Simulation summary

* SrGaSiH (P3m1, No. 156), -1% (0001) biaxial strain: DFT (PBE) mh* (harmonic average over directions) 0.557 m_e, E(ε) − E(0) 2.242 meV atom⁻¹, average in-plane stress (tensile positive) -1.675 GPa
* zinc-blende SnGe, -0.8% (001) biaxial strain: DFT (PBEsol) bulk elastic modulus 55 GPa